Q: What does r²SCAN give for 19H-CSi (+1.5% (112̄0) biaxial strain)?
A: The theoretical E_g^dir is 3.443 eV.
In experiments on unstrained CSi (3C, F-43m), the smallest direct gap is 5.8 eV (X5v-X1c critical point transition, assigned with band calculation, reflectivity).